| crystal | space group | system | theory | remark | result |
|---|---|---|---|---|---|
| gas-phase dissociative electron attachment e⁻ + TePhCl → TePh + Cl⁻ | - | - | r²SCAN-D4//ωB97X-D3(BJ) | not checked against measurements | thermochemical threshold energy at 0 K -1.01 eV |
| bare InN(112̄0) | - | reaction Mg(C5H5)2(g) → MgC5H5* + C5H5* (dissociative adsorption; MgC5H5 goes to the N atom and C5H5 to the In atom) at two top atoms that face each other across a trough (bare In and bare N), 1.40 nm² surface cell | r²SCAN+rVV10 | the saddle may be that of another motion | zero-point correction to the activation barrier (from the adsorbed state) -0.05 eV; zero-point correction to the transition-state energy (relative to the separated reactants) -0.05 eV |
| the reaction Cu(dmap)2* → Cu(dmap)* + dmap* on Al-terminated θ-CuAl2(001) precovered with 21.9 Cu per nm² | - | 1.83 nm² cell, dmap: 1-dimethylamino-2-propoxide | optB88-vdW//rev-vdW-DF2 | the same calculation in rev-vdW-DF2 missed its lab check on clean surfaces' barriers; the layer has a lower arrangement that the search missed; the saddle has no imaginary mode on a rigid slab; the layer rearranges into a lower form than its reference; the layer is metastable; the clean surface was searched harder than the layer; the clean surface's value is doubtful | energy of the transition state less that on the clean surface, both relative to the gas 0.82 eV |
| cubic diamond (carbon) | - | O_C-Be_C, charge -2, atom: C with 3 C at 1.50 to 1.51 Å and 1 Be at 1.65 Å, 1.6 Å from the defect | HSE06 ΔSCF on r²SCAN geometries | such values missed their lab check; one k-point can split like atoms by about 0.3 eV | core-level C 1s binding-energy shift (relative to the perfect crystal) -4.07 eV |
| Cd/GaS monolayer with one upper-face S monovacancy (one Cd atom, no substrate) | - | - | HSE06+rVV10 on r²SCAN+rVV10 geometries | the same calculation in r2SCAN+rVV10 missed its lab check; a lower state that displaces an atom of the sheet isn't counted | binding energy (at its deepest site, against the free atom, positive if bound) 0.32 eV; energy relative to an adatom on the pristine sheet (at its deepest site) -0.16 eV |
| Si₂CN₄ (silicon carbodiimide nitride) | Aea2 | point defect Cu_Si, μ_Cu − μ_Cu(elemental) = 0 eV, μ_Si − μ_Si(elemental) = -2.98 eV | r²SCAN with HSE06 band edges | the host itself is unstable; the chemical potentials are unsure; an unsure finite-size correction; not checked against measurements | formation energy with Fermi level at valence band top (charge +3) 3.85 eV; formation energy with Fermi level at valence band top (charge -3) 13.47 eV |
| the reaction Rh(hfac)(CO)2* → Rh(CF3C(O)CC(CF3)O)(CO)2* + H* on Rh(211) precovered with 5.6 NH per nm² | - | 1.78 nm² cell, hfac: hexafluoroacetylacetonate | harmonic transition-state theory on RPBE//rev-vdW-DF2 | may be too fast, as any rise to the separated fragments isn't counted; the reactant is unbound in this method, so this means little | log10 of the forward rate constant in s⁻¹ (200 °C) 0.2; log10 of the forward rate constant in s⁻¹ (300 °C) 2.4; log10 of the forward rate constant in s⁻¹ (400 °C) 4.0 |
| clean Al-adatom AlN(0001̄)-(2×2) surface | - | reaction B(C2H5)3(g) → B(C2H5)2* + C2H5* (dissociative adsorption; B(C2H5)2 goes to the N rest atom and C2H5 to the Al adatom) at an adatom and the nearest rest atom (bare Al and bare N), 1.00 nm² surface cell | RPBE//r²SCAN+rVV10 | not checked against measurements | adsorption energy before reaction (negative if bound) 0.26 eV; reaction energy (from the separated reactants to the product) -1.51 eV |
| Mg_4 cluster on 1L-MoSe₂ | - | most stable structure located, not reacted with the substrate | HSE06+D3(BJ)//r²SCAN+rVV10 | the same calculation in r2SCAN+rVV10 missed its lab check; a larger cell may hold a lower, longer shape | binding energy per atom against isolated adatoms (positive if bound) 0.40 eV; binding energy per atom against free atoms (positive if bound) 0.90 eV; energy to split into adsorbed clusters of 2 and 2 atoms 0.81 eV |
| bare β-Ga2O3(010) | - | As atom (in AsH2; bonded to 2 H, and to 2 Ga of the surface) of reacted AsH3 (split into AsH2 (on Ga) and H (on O)), coverage 0.73 per nm² | r²SCAN ΔSCF on r²SCAN+rVV10 geometries | its lab check passed, but had no case like this; the surface is metastable, as it has a lower form; its calibration, in a metal, may not carry over; other products may be lower | core-level As 3d5/2 binding energy (from the vacuum level of the adsorbate-free surface, calibrated to one measured line) 48.32 eV |
| bare Au(111) substrate | - | ordered monolayer of the phosphonic acid C2H7O3P (R-PO(OH)2 → RPO3H* + ½ H2, R = ethyl), 1-molecule cell, 3.43 molecules/nm² | r²SCAN+rVV10 on rev-vdW-DF2 geometries | this kind of calculation missed its lab check; such changes were mostly too negative; without the herringbone reconstruction | change in work function on coating -0.72 eV |
| OsSi | Pm-3m | free-standing 2.91 nm thick (110) film, 14 atomic layers, 300 K, current along [001] | RPBE on rescaled r²SCAN geometries | not checked against measurements | ballistic conductance per width (Fermi level shifted by -0.2 eV) 23.1 G₀/nm; ballistic conductance per width (Fermi level shifted by -0.1 eV) 21.1 G₀/nm; ballistic conductance per width (Fermi level shifted by +0.1 eV) 20.3 G₀/nm; ballistic conductance per width (Fermi level shifted by +0.2 eV) 20.1 G₀/nm |
| amorphous In-Ga-Zn oxide (In:Ga:Zn = 2:3:1) | - | O atom (bonded to 2 In, 1 Ga and 1 Zn; 3.26 Å from the defect) at an O vacancy holding one H (charge +1; as H on metal; the missing O was bonded to 3 In and 1 Ga; nearest metals In at 2.3 Å, In at 2.4 Å, Ga at 2.4 Å, In at 2.5 Å and Ga at 2.8 Å) | r²SCAN | such values missed their lab check; a learned potential made the glass | quadrupole coupling C_Q of ¹⁷O -4.55 MHz; field-gradient asymmetry η 0.52 |
| hafnon (hafnium(IV) silicate) | - | point defect Niᵢ, in the energetically most favorable arrangement on its migration route | r²SCAN | not checked against measurements | relaxation volume (charge +2, Fermi level at the valence band top) 7.5 Å³; relaxation volume (charge +2, Fermi level at the conduction band bottom) 15.4 Å³ |
| 4H-carborundum | P6₃mc | Cᵢ-Mg_Si, 4H polytype, charge -1, spin 1/2, on the quasi-cubic site of Si, about Cs symmetry, nucleus: C with 1 C at 1.27 Å, 2 Si at 1.79 to 1.95 Å and 1 Mg at 2.22 Å, part of the defect and with the most spin, mean of 2 alike | PBEsol on HSE06 geometries | - | isotropic ¹³C hyperfine coupling a 75.5 MHz; axial ¹³C hyperfine coupling b (A∥ = a + 2b) 23.9 MHz; net spin on the atom (in its Voronoi cell) 0.252 electrons |
| reaction MoCp2* + H* → Mo(Cp)* + CpH* on Si-terminated hexagonal MoSi2(10-11) | - | - | harmonic transition-state theory on optB88-vdW//rev-vdW-DF2 | the same calculation in rev-vdW-DF2 missed its lab check on barriers; the path may rise further; only an estimate, as no saddle converged | log10 of the backward rate constant in s⁻¹ (300 °C, per site at unit coverages) -1.8 |
| β-Si3N4(0001) with 6.0 NH2 and 6.0 NH per nm² | - | band of the skeletal bend at C bonded to O and Ru (mixed with the skeletal bend at Ru bonded to six C and N; 2 modes per cell) at the reacting site after the step Ru(dmbd)(CO)3 → Ru(dmbd)(CO)2* + CO (dmbd = 2,3-dimethylbutadiene), 1.5 nm² cell | GGA-PBEsol | not checked against measurements; the product may have lower forms; less sure, as it couples to atoms that were held | infrared intensity (per cell, field normal to the surface) 0.9 km/mol |
| LaF₃ (0001) | - | reaction La* + F* + Htfac(g) → La(tfac)* + HF(g) (tfac = trifluoroacetylacetonate) at a top La atom (originally bonded to 9 F), 1.33 nm² surface cell | ωB97M-V//r²SCAN+rVV10 | not checked against measurements | reaction energy of the ligand's uptake -0.33 eV |
| interstitial B at the coincidence interface of tetragonal WSi2(110) with Ta-terminated WC-type TaN(0001) | - | one solute atom per 0.71 nm², matched at 4:9 surface cells, rotated by 0.2°, TaN strained by 3.1% and 2.3% | r²SCAN | not checked against measurements; an idealized interface, with no sites tried inside the TaN; the host has moments that may be an artifact; the conductor would break within itself first | free-surface segregation energy from an interstitial site in bulk WSi2 (negative if bound) (solute on the WSi2 fracture surface) -2.47 eV |
| SiH₃F* → SiH₃* + F* on Si/Ti-terminated Ti₅Si₃(0001) | - | - | optB88-vdW//rev-vdW-DF2 | the same calculation in rev-vdW-DF2 missed its lab check; the program warned about an electronic state; it probably has a faster way to split | activation barrier from the adsorbed reactant 0.32 eV; energy of the transition state relative to the gas-phase reactant -2.10 eV |
| amorphous GeSe2 | - | one Kr atom, at one cell's lowest site, centred 3.33 Å from the nearest atom of the undisturbed glass, closest contact Kr to Se 3.52 Å | r²SCAN on r²SCAN+rVV10 geometries | not checked against measurements; a learned potential made the glass | solution energy (from the free gas, negative if bound) 0.11 eV |
| Si(111), with one OH on each top Si atom | - | etch step (*Si)3Si(OH) + HCl(g) → (*Si)3SiCl + H2O(g) (HCl replacing OH), 1.15 nm² cell | HSE06-D3(BJ)//r²SCAN+rVV10 | r2SCAN+rVV10 missed its lab check on barriers; a higher saddle may lie on the way; the saddle covers only a later part of the step | activation barrier (from the adsorbed state) 0.62 eV |
| a-HfO₂/a-In₂O₃ stack | - | In vacancy with added 3 H (charge +6; 3.0 Å into the amorphous In2O3 from the interface; nearest its centre are H at 0.9 Å, O at 1.0 Å and O at 2.0 Å) in a stack | PBEsol on HSE06 geometries | atoms' shifts narrowly missed their lab check; one small model of the interface; includes a wider rearrangement of the stack; an unsure alignment | initial-state In 3d binding-energy shift caused by the defect (one atom 5.2 Å from the defect's centre, the higher in value of 2 sorts there) 0.46 eV; initial-state O 1s binding-energy shift caused by the defect (one atom 5.5 Å from the defect's centre) 0.76 eV |
| HfSi2 | Cmcm | free-standing 0.83 nm thick (110) film, 14 atomic layers, both faces Si-terminated and cut 0.38 Å above the next Si layer, 300 K, current along [001] | PBEsol + non-self-consistent spin-orbit coupling on rescaled r²SCAN geometries | not checked against measurements | ballistic conductance per width 4.46 G₀/nm; ballistic conductance per cross-sectional area 0.420 ×10¹⁵ S/m²; ratio to the bulk's ballistic conductance per area 1.01; ratio to the bulk's conductivity (at the same constant relaxation time) 0.616 |
| an extra C atom in amorphous Ti35Si22N43 | - | in one cell, at the highest saddle of the easiest endless path, with nearby atoms Si 1.87, Ti 1.97, Ti 1.98 Å away | r²SCAN | a learned potential made the glass | imaginary vibrational frequency of C in the fixed host (lowest of three modes) 169 cm⁻¹; vibrational frequency of C in the fixed host (middle of three modes) 586 cm⁻¹; vibrational frequency of C in the fixed host (highest of three modes) 786 cm⁻¹ |
| gas-phase oxidative addition Rh(hfac)(CO)₂ + CH₄ → RhH(hfac)(CH₃)(CO)₂ | - | hfac: hexafluoroacetylacetonate | transition-state theory with Eckart tunneling on ωB97M-V//ωB97X-D3(BJ) | this method missed its lab check on rates; may be far slower at low pressure | log10 of the rate constant in cm³ molecule⁻¹ s⁻¹ (100 °C, high-pressure limit) -34.0; log10 of the rate constant in cm³ molecule⁻¹ s⁻¹ (200 °C, high-pressure limit) -29.4; log10 of the rate constant in cm³ molecule⁻¹ s⁻¹ (300 °C, high-pressure limit) -26.4; log10 of the rate constant in cm³ molecule⁻¹ s⁻¹ (400 °C, high-pressure limit) -24.2 |
| atomic H adsorbed on Si-terminated IrSi(011) (axes b < a < c) precovered with 5.7 F per nm² | - | surface cell area 1.57 nm² | r²SCAN+rVV10//rev-vdW-DF2 | the same calculation in rev-vdW-DF2 missed its lab check on clean surfaces; the surface itself rearranges; an adsorbed state may be short-lived; the layer has a lower arrangement that the search missed | formation energy (against H2(g)) -0.90 eV; change in adsorption energy from the clean surface (positive if weaker) -0.37 eV |
| bixbyite In2O3 | Ia-3 | interstitial H next to interstitial O, net spin 1 μB at charge +2 and 0 μB at charge +1, in a metastable form at charge +1 | HSE | the pair isn't bound at some charges | mass-weighted displacement ΔQ between the charge states (+2/+1) 2.89 amu^½ Å; largest displacement of an atom between the charge states (+2/+1) 0.30 Å |
| gaseous SiCl2(CO) | - | name: carbonyldichlorosilicon | binary-encounter-Bethe (BEB) theory on G0W0 levels//ωB97X-D3(BJ) | this method missed its lab check | peak total electron-impact ionization cross section 13.1 Å² |
| reaction in water in which H₂O₂, acting with the F⁻ anion, oxidizes the Si–Ge bond of SiH(OH)₂-GeH₃ (a molecular model of SiGe) | - | nonconcerted oxidation, 3 additional explicit H₂O, 1 M preformed etchant complex | B3LYP-D4/C-PCM | this method missed its lab check; ωB97M-V's barriers for Ge and SiGe are far above those from measured etch rates | Gibbs energy rise at 25 °C (between the two points that set ωB97M-V's barrier) 37.2 kJ/mol |
| GaN (gallium mononitride) | - | Fe_Ga-Cd_Ga, charge -1, spin 5/2, about Cs symmetry, nucleus: Ga with 4 N at 1.94 to 1.95 Å, 3.19 Å from the atom with the most spin, mean of 2 alike | PBEsol on HSE06 geometries | - | quadrupole coupling eQVzz/h of ⁶⁹Ga -2.29 MHz; net spin on the atom (in its Voronoi cell) 0.014 electrons |
| layered hexagonal (held flat) Al0.67Sc0.33N with Y on 16.7% of the cation sites | - | clamped to the wurtzite phase's (0001) plane at +2% biaxial strain, one quasi-random Al24Sc16Y8N48 cell | GGA-PBEsol | the same calculation in HSE06 missed its lab check | theoretical band gap (counting any defect levels) 0.94 eV |